Simulation summary

crystal  system  method  remark  thermodynamic threshold energy at 0 K [eV]
gas-phase dissociative ionization e⁻ + RuH(hfac)(CO)2 → RuH(hfac)(CO)⁺ + CO + 2 e⁻  hfac: hexafluoroacetylacetonato  PBE0-D3(BJ)//ωB97X-D3(BJ)  not checked against measurements  10.96
gas-phase dissociative ionization e⁻ + Sc(OH)(OiPr)2 → Sc(OH)(OiPr) + OiPr⁺ (rearranged) + 2 e⁻  -  B2GP-PLYP-D3(BJ)//ωB97X-D3(BJ)  not checked against measurements  10.65